DFT results

PBE+D3(BJ) predicts that P_Te (next to 3 W) in ordered W0.5Mo0.5Se1.5Te0.5 (space group P3m1) (16.7% P) (remark: doubtful) has a total magnetic moment per cell of 0.104 Bohr magnetons and a largest local magnetic moment (spin contribution) of 0.017 Bohr magnetons. DFT-LDA predicts that Sb_Ge in ordered Ge0.75Si0.25O2 (space group R-3) (1 in 6) (remark: doubtful) has a total magnetic moment per cell of 0.191 Bohr magnetons and a largest local magnetic moment (spin contribution) of 0.053 Bohr magnetons.